Calculated properties

Within HSE06+SOC, p-type transport in tetragonal In<sub>2</sub>TeS<sub>2</sub> (space group I4<sub>1</sub>md, No. 109) is found to have a Seebeck coefficient at 300 K (doping 1e+18 per cm³) of 565 μV/K, a Seebeck coefficient at 300 K (doping 1e+19 per cm³) of 372 μV/K, a Seebeck coefficient at 300 K (doping 1e+20 per cm³) of 216 μV/K and a Seebeck coefficient at 300 K (doping 1e+21 per cm³) of 105 μV/K. Within r2SCAN, hexagonal Ca<sub>4</sub>Mg<sub>3</sub>H<sub>14</sub> (calcium magnesium hydride) (space group P-62m, No. 189) is found to have a refractive indices for light polarised (across c) of 2.026 and a refractive indices for light polarised (along c) of 1.963. Within r2SCAN, cubic ordered Zr<sub>0.25</sub>Ti<sub>0.75</sub>N (space group Pm-3m, No. 221) (absolute temperature 300 K) is found to have a frequency below which heat is carried (50%) of 134 cm-1 and a frequency below which heat is carried (90%) of 199 cm-1. La2Zr2O7 (space group C2/m) (at 300 K) was studied in r2SCAN, where its lattice thermal conductivity equals 5.0 W/(m K), its isotopically pure lattice thermal conductivity equals 5.0 W/(m K), its lattice thermal conductivity in 100 nm grains equals 3.5 W/(m K), its lattice thermal diffusivity equals 2.7 mm²/s, its isochoric heat capacity equals 1.84 MJ/(m³ K) and its heat capacity weighted anharmonic linewidth percent of frequency equals 2.9. Experimentally, La2Zr2O7 (Fd-3m) has a thermal conductivity of 1.5 W/(m K). Within r2SCAN, tetragonal ordered Mg<sub>0.5</sub>Cd<sub>0.5</sub>SiAs<sub>2</sub> (space group I-4, No. 82) is found to have a mean electronic permittivity of 9.90, a mean static permittivity of 12.2, a mean polar phonon of 35 meV and a mean phonon of 26 meV. monoclinic Co<sub>3</sub>AsO<sub>8</sub> (space group C2/m, No. 12) was studied in r2SCAN+U and HSE06, where its highest polar longitudinal frequency equals 710 cm-1. rhombohedral La<sub>2</sub>CoGaO<sub>6</sub> (lanthanum cobalt gallium oxide) (space group R-3, No. 148) (absolute temperature 300 K) was studied in r2SCAN+U, where its lattice thermal conductivity within one 100 nm grain (a) equals 2.6 W/(m K), its lattice thermal conductivity within one 100 nm grain (b) equals 2.6 W/(m K) and its lattice thermal conductivity within one 100 nm grain (c) equals 3.4 W/(m K). beta-Ca2SiO4 (space group P21/c) (at 600 K) was studied in r2SCAN, where its lattice thermal conductivity equals 1.9 W/(m K), its isotopically pure lattice thermal conductivity equals 1.9 W/(m K), its lattice thermal conductivity in 100 nm grains equals 1.8 W/(m K), its lattice thermal diffusivity equals 0.62 mm²/s, its isochoric heat capacity equals 3.05 MJ/(m³ K) and its heat capacity weighted anharmonic linewidth percent of frequency equals 6.1. Within r2SCAN+SOC, p-type transport in orthorhombic Sr<sub>2</sub>ZnZrS<sub>5</sub> (strontium zinc zirconium sulfide) (space group Cmc2<sub>1</sub>, No. 36) (remark: The undoped crystal's own electrons and holes change the coefficient by 10 μV/K or more up to 10¹⁸ per cm³ at 900 K, and the second set's often at heavier doping and lower temperature too. Those values hang on the gap, and on giving electrons and holes the same relaxation time. r2SCAN usually makes a gap too narrow. HSE06 gives these bands a gap of 1.73 eV) is found to have a highest power factor over relaxation time (300 K) of 7.4 ×10¹⁰ W/(m K² s), a highest power factor over relaxation time (600 K) of 16 ×10¹⁰ W/(m K² s) and a highest power factor over relaxation time (900 K) of 24 ×10¹⁰ W/(m K² s). Within r2SCAN, trigonal Sc<sub>2</sub>GaF<sub>9</sub> (scandium gallium fluoride) (space group P-3m1, No. 164) is found to have a volume of 15.3 Å³ per atom. CdGa4As4S (space group R3m) was studied in r2SCAN, where its largest Pockels coefficient equals 3.21 pm/V, its largest n3r equals 109 pm/V and its largest n3r over the permittivity along the field equals 8.39 pm/V. O3-RhNaO<sub>2</sub> (space group R-3m, No. 166) (absolute temperature 600 K) was studied in r2SCAN, where its lattice thermal conductivity (a) equals 22 W/(m K), its lattice thermal conductivity (b) equals 22 W/(m K) and its lattice thermal conductivity (c) equals 4.0 W/(m K).